Computed values

At the r²SCAN level, Ag2HfO3 [Immm] shows an enthalpy of formation of -1.8 eV/atom.
At the r²SCAN level, BaCr5Fe3 [P-3m1, #164] shows an enthalpy of formation of 0.1 eV/atom.
According to r²SCAN, Cs5Li3Al6TiF30 [Cm, #8] has an enthalpy of formation of -3.6 eV/atom.
At the r²SCAN level, the (120) facet of Zr4Ru [I4/m, #87] shows a vacuum work function of 3.6 eV.
At the r²SCAN level, the (102) facet of K4Si2(OH)F11 [P212121, #19] shows a γ_surf of 0.2 J/m^2.
According to r²SCAN, FePdAl2 [P4/mmm] has a largest local moment of 1.38 μB, a volume magnetization μ0M of 0.00 T, a magnitude of the spin polarization at the Fermi level of 0.00 % and an energy change from FM to the most stable non-FM ordering of -67 meV per magnetic atom.
According to GGA-PBEsol, the (111) surface of VSn2 [Fddd] has a γ_surf of 1.2 J/m^2.
According to r²SCAN, Ti2VCoZnSi [P4/nmm, #129] (remark: the magnetic order is undecided) has a largest local moment of 1.70 μB, a volume magnetization μ0M of 0.00 T, a magnitude of the spin polarization at the Fermi level of 0.00 % and an energy change from FM to the most stable non-FM ordering of -3 meV per magnetic atom.
At the HSE06 fit to orders level, MgVO2 [R-3m] (transition: Néel) shows a Weiss temperature θ from exchange constants fitted to HSE06 spin-configuration energies of -1740 K.
At the r2SCAN+rVV10 level, Cu2Pd3Te4 [P21/c, #14] shows a cell volume per atom of 20 Å³ per atom.
According to r²SCAN, Ta4N [P21/c, #14] has a cell volume per atom of 16 Å³ per atom.
According to r2SCAN+rVV10, Bi2NiS5 [C2/m, #12] has a density ρ of 6.16 g/cm^3, a signed distance to the hull of all other phases (positive above) of 151 meV per atom and a cohesive energy (E_coh) of 3.48 eV/atom.